compound  symmetry  case  functional  remark  result  experimental value
cubic AlPt  P2_13, No. 198  freestanding (100) thin film (t = 0.24 nm), 2 atomic layers, both faces Al/Pt-terminated and cut 0.92 Å above the next Al/Pt layer, 300 K, current along the more conductive in-plane <100> axis  DFT-r2SCAN  not checked against measurements  ballistic conductance per unit width at E − E_F = -0.2 eV 3.94 G₀/nm; ballistic conductance per unit width at E − E_F = -0.1 eV 4.01 G₀/nm; ballistic conductance per unit width at E − E_F = +0.1 eV 4.13 G₀/nm; ballistic conductance per unit width at E − E_F = +0.2 eV 4.17 G₀/nm  -
net deposition reaction 2RuH2(PF3)4(g) + 9SiH2Cl2(g) = Ru2Si3(s) + 6SiHCl3(g) + 8PF3(g) + 8H2(g)  -  -  ωB97M-V with measured sublimation enthalpies and rev-vdW-DF2's formation energy of the solid  this method missed its lab check  heat of reaction at 298 K (ΔH) 0.10 eV  -
TaN  P-62m  -  RPBE on rescaled r²SCAN geometries  -  formation enthalpy -0.98 eV/atom  TaN (phase not stated): formation enthalpy = -252.3 kJ/mol (298 K)
reaction Al(CH3CH(CH2)CH3)3* → Al(CH3CH(CH2)CH3)2* + CH3CH(CH2)CH3* on Al-terminated γ-TiAl(110)  -  -  harmonic transition-state theory on RPBE//rev-vdW-DF2  -  log10 of the reverse reaction rate per site in s⁻¹ at unit coverages and 300 °C 5.9; common logarithm of the reaction probability per molecule striking the surface from the gas at 300 °C -12.2  -
bare TiN(100)  -  surface Ti atom (bonded to 5 N, and to Cl of the adsorbate; 0.1 Å below the adsorbate-free surface's top heavy atom; one of 2 alike) beside the adsorbed product of the step HfCl3* → HfCl2* + Cl* (earlier: HfCl4 dissociates at its bond to Cl), coverage 0.86 per nm²  RPBE ΔSCF on r²SCAN+rVV10 geometries  its lab check passed, but had no case like this; its calibration, in a metal, may not carry over; the product may have lower forms  Fermi-referenced Ti 2p3/2 XPS binding energy calibrated to a single measured peak 454.79 eV  -
CHNH2* dissociation into NH2* and CH* on Co(0001)  -  -  optB88-vdW//rev-vdW-DF2  not checked against measurements  ΔE_r (each adsorbed species calculated separately) -0.57 eV  -
CaGe  Cmcm  r2SCAN structure, axes c < a < b  PBEsol + Boltzmann transport with a constant relaxation time  the same calculation in r2SCAN missed its lab check on Hall coefficients for a constant mean free path; the mean Hall coefficient's sign depends on the scattering that is assumed; so anisotropic that a polycrystal's value can lie far from the mean  ordinary Hall effect (OHE) coefficient in a weak a-axis magnetic field at 295 K (negative for electrons) -4.72 ×10⁻¹⁰ m³/C; ordinary R_H at 295 K (H ∥ b, low-field limit, negative if electron-like) 8.57 ×10⁻¹⁰ m³/C; low-field ordinary Hall coefficient R_H at 295 K for B ∥ c 3.43 ×10⁻¹⁰ m³/C; orientation-averaged normal Hall coefficient at 295 K (low field, negative for n-type conduction) 2.43 ×10⁻¹⁰ m³/C  -
reaction Rh(cod)Cp(g) + 1/4 CH3CH2OH(g) → Rh(s) + cod(g) + CpH(g) + 1/4 CH2CO(g)  -  cod: 1,5-cyclooctadiene  CCSD(T) with measured sublimation enthalpies  -  heat of reaction at 298 K (ΔH) 0.84 eV  -
amorphous InGaZnO4 with 6.9 OH groups/nm²  -  surface O atom (bonded to Zn and 2 Ga, and to Zn of the adsorbate; 0.6 Å below the adsorbate-free surface's top heavy atom) beside the adsorbed product of the step O-H* + ZnEt2 → O-ZnEt* + C2H6, coverage 0.86 per nm²  r²SCAN ΔSCF on r²SCAN+rVV10 geometries  its lab check passed, but had no case like this; one small patch, and a learned potential made the glass; the surface is metastable, as it has a lower form; the product may have lower forms  O 1s binding energy (referenced to the vacuum level of the adsorbate-free surface, calibrated to one measured line) 535.36 eV; O 1s BE shift from the substrate signal 0.81 eV; initial-state term of ΔE_B(O 1s) relative to the substrate line 0.47 eV; relaxation contribution to the O 1s chemical shift with respect to the substrate peak 0.34 eV  -
N on O's site in amorphous Ga-Zn oxide (Ga:Zn = 2:1)  -  at an O site originally bonded to Ga at 1.94 Å, Zn at 1.97 Å, Zn at 1.98 Å, Ga at 2.13 Å  HSE06 (relaxed in HSE06)  a learned potential made the glass; not checked against measurements, and a related check on crystals missed; one site in one model  ΔE_rxn of O vacancy filling (½N2 reference, charge 0 → -1, E_F = E_C, negative when favored) -1.25 eV; ΔE_rxn of O vacancy filling (½N2 reference, charge +2 → -1, E_F = E_C, negative when favored) -2.04 eV  -
O vacancy with added H near the interface of HfO2/SiO2 on Si0.75Ge0.25(001) strained to Si  -  0.1 Å into the amorphous SiO2 from interface 1, the upper (001) face of Si0.75Ge0.25 against SiO2  TASK  one site in one model; the same calculation in HSE06 missed its lab check  E(+1/-1) − E_V, with E_V of Si0.75Ge0.25 0.41 eV  -
gas-phase reaction B(nPr)Cl2 → BHCl2 + propene  -  -  transition-state theory on ωB97M(2)//PBE0-D3(BJ)  not checked against measurements  common logarithm of the unimolecular rate coefficient in the high-pressure limit (s⁻¹), 200 °C -5.3; common logarithm of the unimolecular rate coefficient in the high-pressure limit (s⁻¹), 300 °C -2.0; common logarithm of the unimolecular rate coefficient in the high-pressure limit (s⁻¹), 400 °C 0.2  -
rutile SnO2  -  molybdenum-on-tin substitution (Mo_Sn), charge +2, no free-carrier scattering, 1e20 defects/cm³  PBEsol (partly with r²SCAN force constants) + T-matrix and Boltzmann transport  the same calculation in r2SCAN missed its lab check on dopants that give free carriers; the defect's scattering is probably a little low; the change in the bonds probably reaches beyond the atoms calculated  average rate of phonon scattering by defects at 1.5 THz from bond-stiffness changes alone 3.0 ns⁻¹; average rate of phonon scattering by defects at 2 THz from bond-stiffness changes alone 75 ns⁻¹; average rate of phonon scattering by defects at 3 THz from bond-stiffness changes alone 74 ns⁻¹; average rate of phonon scattering by defects at 4 THz from bond-stiffness changes alone 67 ns⁻¹; average rate of phonon scattering by defects at 6 THz from bond-stiffness changes alone 78 ns⁻¹; average rate of phonon scattering by defects at 8 THz from bond-stiffness changes alone 160 ns⁻¹  -
gas-phase electron-impact dissociative ionization SeO(OH) + e⁻ → O⁺ + Se(OH) + 2e⁻  -  -  B2GP-PLYP-D3(BJ)//ωB97X-D3(BJ)  not checked against measurements  minimum energy thermochemically required for the reaction at 0 K 17.72 eV  -
gas-phase reaction Al(CH3)2I → Al(CH3) + CH3I  -  -  CCSD(T)//PBE0-D3(BJ)  not checked against measurements  298 K enthalpy of reaction 310.3 kJ mol⁻¹  -
non-crystalline In–Ga–Zn oxide with [In]:[Ga]:[Zn] = 1:1:4  -  Zn atom (bonded to 4 O at 1.97 to 2.07 Å), defect-free, quenched sample 2  DFT-r2SCAN  such values missed their lab check; a learned potential made the glass; the sign means little, as η is near 1  ⁶⁷Zn quadrupole coupling constant (C_Q) 16.2 MHz; quadrupole asymmetry parameter η 0.96  -
H3PO4-mediated Si–N bond cleavage in the Si(NH2)2F-NHSiH3 cluster model of SiN_x in water  -  1 further explicit water, etchant at 1 mol/L, associative path  ωB97M-V/SMD//B3LYP-D4  this method missed its lab check  relative electronic energy of the product complex (separated reactants set to zero) -177.5 kJ mol⁻¹  -
orthorhombic Ni2Si  Pnma, No. 62  phosphorus-on-nickel substitution (P_Ni), the 4c Ni site whose nearest neighbor is Si at 2.32 Å  DFT-PBEsol  not checked against measurements  E_f − E_f,min for P sites, Ni-rich limit bounded by zero native defect formation energy 3.54 eV; E_f − E_f,min for P sites, Si-rich limit bounded by zero native defect formation energy 0.27 eV; relative formation energy of P (most stable site = 0) at chemical potentials midway between the two limits 1.91 eV  -
bixbyite In2O3  Ia-3, No. 206  vacant oxygen site (Va_O), charge +1, spin 1/2, about C1 symmetry, nucleus: O with 4 In at 2.15 to 2.28 Å, 2.15 Å from the atom with the most spin  DD-PBE0 on HSE06 geometries  probably depends on the cell's size  a_iso(¹⁷O) -72.1 MHz; anisotropic part b of the ¹⁷O hyperfine interaction (A∥ = a_iso + 2b) -5.56 MHz; integrated spin magnetization in the atom's Voronoi volume 0.049 electrons  -
otherwise H-covered Si(111)  -  reaction BCl3(g) → BCl2* + Cl* (dissociative adsorption) at two neighbouring top atoms (bare Si and bare Si), 1.15 nm² cell  rev-vdW-DF2//r²SCAN+rVV10  not checked against measurements  reaction energy from separated reactants to product -2.63 eV  -
RuCp2 adsorbed on bare rutile TiO2(110)  -  coverage 0.87 per nm², intact  r²SCAN+rVV10  not checked against measurements; depends on the slab's thickness  ΔE_ads (negative means binding) -0.88 eV  -
homogeneous gas-phase silylation step TaF5 + Si2H6 → Ta(SiH3)F4 + SiH3F  -  -  transition-state theory with Eckart tunneling on CCSD(T)//ωB97X-D3(BJ)  not checked against measurements; its basis overbinds saddles with such heavy atoms, so the barrier is probably too low  log10 k at 100 °C (high-pressure limit, k in cm³ molecule⁻¹ s⁻¹) -30.3; log10 k at 200 °C (high-pressure limit, k in cm³ molecule⁻¹ s⁻¹) -27.0; log10 k at 300 °C (high-pressure limit, k in cm³ molecule⁻¹ s⁻¹) -24.8; log10 k at 400 °C (high-pressure limit, k in cm³ molecule⁻¹ s⁻¹) -23.2  -
non-crystalline In–Ga–Zn oxide with [In]:[Ga]:[Zn] = 2:2:1  -  O atom (bonded to 1 In, 1 Ga and 1 Zn; 3.74 Å from the defect) at interstitial H (charge -1; as H on metal; nearest metals Zn at 1.7 Å, Ga at 1.7 Å, Ga at 3.1 Å, Ga at 3.4 Å and Zn at 3.5 Å)  LAK on r²SCAN geometries  such values missed their lab check; a learned potential made the glass; usually not the lowest form at this charge  C_Q(¹⁷O) 5.56 MHz  -
cubic Mo  Im-3m, No. 229  carbon atoms inserted at random interstitial positions, 6.0 per 100 lattice sites  DFT-PBEsol  -  shortest C–C distance 2.90 Å; minimum C–Mo nearest-neighbor distance 1.87 Å; shortest Mo–Mo distance 2.45 Å  -
disordered RuO2 layer on Ru(0001), with 3.8 OH per nm² (a model of ruthenium's native oxide)  -  reaction [C6H5N]H* + Hf(NMe2)4 → [C6H5N]Hf(NMe2)3* + HNMe2 (Hf(NMe2)4 = tetrakis(dimethylamido)hafnium) at a full inhibitor layer of aniline (bound by aniline + OH* → C6H6N* + H2O; 3.8 per nm²), less one molecule per cell,, 1.57 nm² cell, gas at 10 Pa  transition-state theory on rev-vdW-DF2//r²SCAN+rVV10  not checked against measurements; its electronic state is in doubt; one patch of a glass that a learned potential made; with estimated vibrations  Arrhenius activation energy for reaction from the adsorbed state (250 °C) 1.06 eV; log10 of the rate constant from the adsorbed state in s⁻¹ at 250 °C -0.2; log10 of the reverse rate constant in s⁻¹ at 250 °C 2.2; log10 of the reactive sticking probability at 250 °C -12.6  -
wurtzite GaN with Zn on 4.17% of the cation sites and Ti on 4.17% of the cation sites  -  stress-free, one quasi-random Ga44Zn2Ti2N48 cell  r²SCAN+rVV10  -  effective coordination number (ECN) of N 4.0; average length of bonds to N 1.946 Å  -
β-Si3N4(0001) surface terminated with 6.0 NH2 and 6.0 NH per nm²  -  band of the Si-I stretch of I bonded to Si (mixed with the skeletal bend at SiH2 bonded to I and N; one mode per cell) at the reacting site after the step N-H* + SiH2I2 → N-SiH2I* + HI, 1.5 nm² cell  DFT-PBEsol  such values missed their lab check in r2SCAN+rVV10; the product may have lower forms; less sure, as it couples to atoms that were held  wave number (harmonic) 336 1/cm  -
fluorine-on-oxygen substitutional defect in amorphous indium-gallium-zinc oxide (In:Ga:Zn molar ratio of 3:1:2)  -  at an O site originally bonded to Ga at 1.88 Å, Zn at 2.01 Å, In at 2.10 Å, In at 2.16 Å, Fermi level at the conduction band minimum, against ½F2 and ½O2  DFT-r2SCAN  a learned potential made the glass; not checked against measurements; one site in one model; may include the glass's own relaxation  formation energy in charge state +1 -1.06 eV  -
gaseous MgCl(SMe)  -  name: chloro(methanethiolato)magnesium  ωB97M-V//ωB97X-D3(BJ)  -  magnesium 3s content of the orbital containing the added electron in the relaxed negative ion 58 %; sulfur 3p content of the orbital containing the added electron in the relaxed negative ion 8 %; chlorine 3p content of the orbital containing the added electron in the relaxed negative ion 5 %; contribution from outside the free atoms' occupied shells to the extra electron's orbital in the optimised anion 25 %; root-mean-square radius of the excess electron's orbital at the optimized anion geometry 2.4 Å  -
BH2OCH(CH2N(CH3)2)(CH3)* on Cu(111)  -  -  detailed balance with unit sticking on optB88-vdW//rev-vdW-DF2  the same calculation in rev-vdW-DF2 missed its lab check on binding energies  log10 of the desorption rate constant in s⁻¹ at 200 °C 10.4; log10 of the desorption rate constant in s⁻¹ at 300 °C 11.6; log10 of the desorption rate constant in s⁻¹ at 400 °C 12.4  -
atomic H adsorbed on Si-terminated tetragonal MoSi2(112) precovered with 3.2 CH per nm²  -  1.24 nm² cell  optB88-vdW//rev-vdW-DF2  the same calculation in rev-vdW-DF2 missed its lab check on clean surfaces  H2(g)-referenced formation energy -0.71 eV; change in adsorbate binding energy from the clean surface (positive = weakened, negative = strengthened) -0.17 eV  -
reaction in which Br2 in water oxidizes the gallium–phosphorus bond of the GaP model cluster Ga(OH)2(H2O)-PH2  -  3 further explicit waters, etchant at 1 mol/L, multistep oxidation  r²SCAN-D4/SMD//B3LYP-D4  this method missed its lab check; includes the metal's uptake of water; the metal may hold too few waters  ΔG(separated reactants → reactant complex) at 25 °C -0.1 kJ mol⁻¹; Gibbs energy of the first intermediate relative to the separated reactants (with the bond whole and no new group other than water on the metal after the oxidant has split, 25 °C) -143.6 kJ/mol; Gibbs energy of the second intermediate relative to the separated reactants (with the bond whole and no new group other than water on the metal after the oxidant has split, 25 °C) -171.1 kJ/mol; Gibbs energy of the third intermediate relative to the separated reactants (with the bond whole and a new group other than water on the metal after the oxidant has split, 25 °C) -177.0 kJ/mol; G(TS4) − G(separated reactants) for Ga-P cleavage at 25 °C -164.2 kJ mol⁻¹; ΔG of the product complex vs. separated reactants (25 °C) -281.3 kJ mol⁻¹  -